{"formula": "Hg7SnAs4I6", "sg": "P213", "case": "(111) surface", "xc": "r²SCAN+rVV10", "remark": "may be polar", "E_surf [J m⁻²]": 0.54}
{"formula": "(013) Ba3NTe surface", "sg": "Imma", "xc": "r2SCAN meta-GGA", "E_surf [J m⁻²]": 0.36}